DFT results

According to HSE06, HN₂P [I2₁2₁2₁] has an E_f of -0.43 eV per atom.
According to r2SCAN, Cu₃ScTi [I4mm] has an E_f of -0.15 eV per atom.
At the r2SCAN+U+rVV10 level, F₈GeV [Pmna] shows an E_f of -2.76 eV per atom.
At the r2SCAN level, CNOs₄Tc₄ [P3m1] shows an E_f of -0.09 eV per atom.
According to r2SCAN, FeS₂Zn [P4̄m2] has an E_f of -0.73 eV per atom.
At the r2SCAN+rVV10 level, CdP₄Si₂Zn [I4̄] shows an E_f of -0.32 eV per atom.
At the r2SCAN level, Ge₂Pt₂Sr [P2₁/c] shows an E_f of -0.86 eV per atom.
According to r2SCAN, GeO₈ThZr₂ [C2] has an E_f of -3.35 eV per atom.
At the r2SCAN level, Al₂As₄GaLiSn [P3m1] shows an E_f of -0.49 eV per atom.
At the r2SCAN+rVV10 level, Bi2Sb2Te3 [R-3m] shows an E_f of -0.18 eV per atom.
According to r2SCAN+rVV10, HfMg₂N₂ [P3̄m1] has an E_f of -1.28 eV per atom.
According to r2SCAN, Sc2Hf3N4 [P-3m1] has an E_f of -1.89 eV per atom.